{"formula": "rutile-structured TiO2", "case": "(101) film strained 50% of the way to the lattice of RhO2, space group P21/c", "xc": "r²SCAN+rVV10", "remark": "not checked against measurements", "normalized projection of the VBM onto O atoms": 0.97, "Ti-projected weight of the conduction band edge": 0.96}
{"formula": "rutile TiO2 codoped with 1 Al_Ti and 1 F_O per 8 f.u.", "case": "lowest arrangement found, (001) film at 0% biaxial strain, space group Cm", "xc": "r²SCAN+rVV10", "remark": "not checked against measurements", "normalized projection of the VBM onto O atoms": 0.96, "Ti-projected weight of the conduction band edge": 0.93, "O-projected weight of the conduction band edge": 0.06}
{"formula": "perovskite SrTiO3 with 1 Hf for Ti in 4 formula units", "case": "(001) film at +1% biaxial strain, space group P1", "xc": "r²SCAN+rVV10", "remark": "not checked against measurements; for one orientation of the dopants", "normalized projection of the VBM onto O atoms": 0.97, "Ti-projected weight of the conduction band edge": 0.88, "O-projected weight of the conduction band edge": 0.10}
{"formula": "anatase polymorph of TiO2 with substitution of 1 Ti by La and 1 O by F in every 8 formula units", "case": "lowest arrangement found, stress-free, space group Cm", "xc": "r²SCAN+rVV10", "remark": "not checked against measurements; functionals give different space groups", "normalized projection of the VBM onto O atoms": 0.94, "Ti-projected weight of the conduction band edge": 0.98}
{"formula": "rutile TiO2 with 1 Mg for Ti and 2 Ta for Ti in 16 formula units", "case": "lowest arrangement found, stress-free, space group Cm", "xc": "r²SCAN+rVV10", "remark": "not checked against measurements; the rutile cell can't hold a distortion that may lower it", "normalized projection of the VBM onto O atoms": 0.98, "Ti-projected weight of the conduction band edge": 0.89, "O-projected weight of the conduction band edge": 0.05, "Ta-projected weight of the conduction band edge": 0.05}
{"formula": "perovskite phase of PbSnO3", "case": "stress-free, space group R3c", "xc": "r²SCAN+rVV10", "remark": "not checked against measurements", "normalized projection of the VBM onto O atoms": 0.74, "normalized projection of the VBM onto Pb atoms": 0.24, "Sn-projected weight of the conduction band edge": 0.52, "O-projected weight of the conduction band edge": 0.44}
{"formula": "anatase TiO2", "case": "(001) film strained 50% of the way to the lattice of SrVO3, space group I41/amd", "xc": "r²SCAN+rVV10", "remark": "not checked against measurements", "normalized projection of the VBM onto O atoms": 0.97, "Ti-projected weight of the conduction band edge": 0.98}
{"formula": "Ca-substituted rutile TiO2 (8-f.u. supercell, 1 Ca_Ti, 1 oxygen vacancy)", "case": "lowest arrangement found, stress-free, space group Cm", "xc": "r²SCAN+rVV10", "remark": "not checked against measurements", "normalized projection of the VBM onto O atoms": 0.98, "Ti-projected weight of the conduction band edge": 0.92, "O-projected weight of the conduction band edge": 0.08}
{"formula": "(111) superlattice composed of the perovskites SrTiO3 and CaHfO3", "case": "3 and 1 cation planes in turn, stress-free, space group R3", "xc": "r²SCAN+rVV10", "remark": "not checked against measurements", "normalized projection of the VBM onto O atoms": 0.96, "Ti-projected weight of the conduction band edge": 0.86, "O-projected weight of the conduction band edge": 0.06, "Hf-projected weight of the conduction band edge": 0.05}
{"formula": "perovskite SrTiO3 with 3 Ba for Sr in 4 formula units", "case": "lowest arrangement found, (001) film clamped to the lattice of SrRuO3, space group P4mm", "xc": "r²SCAN+rVV10", "remark": "not checked against measurements; for one orientation of the dopants", "normalized projection of the VBM onto O atoms": 0.99, "Ti-projected weight of the conduction band edge": 0.96}
{"formula": "Ruddlesden-Popper phase Sr3Ti2O7 with 2 Sn substituted for Ti in a cell of 2 formula units", "case": "lowest arrangement found, stress-free, space group P21/m", "xc": "r²SCAN+rVV10", "remark": "not checked against measurements", "normalized projection of the VBM onto O atoms": 0.97, "Ti-projected weight of the conduction band edge": 0.87, "O-projected weight of the conduction band edge": 0.07}
{"formula": "anatase TiO2 with 4 Sc for Ti and 4 Ta for Ti in 8 formula units", "case": "lowest arrangement found, stress-free, space group P2/c", "xc": "r²SCAN+rVV10", "remark": "not checked against measurements", "normalized projection of the VBM onto O atoms": 0.98, "Ta-projected weight of the conduction band edge": 0.57, "Sc-projected weight of the conduction band edge": 0.37, "O-projected weight of the conduction band edge": 0.06}
{"formula": "(111) superlattice composed of the perovskites SrTiO3 and BaTiO3", "case": "1 and 1 cation planes in turn, stress-free, space group R3m", "xc": "r²SCAN+rVV10", "remark": "not checked against measurements", "normalized projection of the VBM onto O atoms": 0.99, "Ti-projected weight of the conduction band edge": 0.91, "O-projected weight of the conduction band edge": 0.07}
{"formula": "rutile TiO2 with 1 Lu for Ti and 1 interstitial H in 8 formula units", "case": "lowest arrangement found, stress-free, space group P1", "xc": "r²SCAN+rVV10", "remark": "not checked against measurements; 4f levels left out", "normalized projection of the VBM onto O atoms": 0.97, "Ti-projected weight of the conduction band edge": 0.95}
{"formula": "Ba3Zr2O7 member of the Ruddlesden-Popper homologous series", "case": "(001) film at -2% biaxial strain, space group Ccce", "xc": "r²SCAN+rVV10", "remark": "not checked against measurements", "normalized projection of the VBM onto O atoms": 0.98, "Zr-projected weight of the conduction band edge": 0.90, "Ba-projected weight of the conduction band edge": 0.06}
{"formula": "rutile TiO2 with 5 Ti replaced by Sn in a supercell of 8 formula units", "case": "one quasi-random cell, stress-free, space group Imm2", "xc": "r²SCAN+rVV10", "remark": "not checked against measurements", "normalized projection of the VBM onto O atoms": 1, "Ti-projected weight of the conduction band edge": 0.86, "O-projected weight of the conduction band edge": 0.08, "Sn-projected weight of the conduction band edge": 0.07}